Crystal	System	Functional	Remark	Result
Si(001)-(2×1):H surface with SB steps of the rebonded type, bare only at the reaction site	reaction Br* + H* → HBr(g) (recombinative desorption) at two neighbouring rebonded atoms at a step's foot (Ge-Br and Ge-H), surface cell area 4.73 nm²	HSE06-D3(BJ)//r2SCAN+rVV10	r2SCAN+rVV10 missed its lab check on barriers; a state with two lone dangling bonds may have a lower, spin-polarized form; no saddle was found	activation barrier 2.62 eV
gallium zinc oxide (amorphous, 5 Ga per 1 Zn)	O atom (bonded to 2 Ga and 2 Zn; 3.41 Å from the defect) at interstitial H (charge -1; as a hydroxyl; nearest metals Ga at 2.4 Å, Ga at 2.6 Å, Zn at 2.6 Å, Ga at 2.7 Å and Zn at 2.9 Å)	r²SCAN	not checked against measurements; a learned potential made the glass; metals trap two of the electrons; includes a lasting rearrangement of the glass; without the cell's charged background, about 0.2 eV higher per unit of positive charge; with the core hole its sign may differ	initial-state O 1s binding-energy shift (relative to its element's mean in the defect-free film) 0.20 eV; initial-state O 1s binding-energy shift (relative to the same atom without the defect) 0.00 eV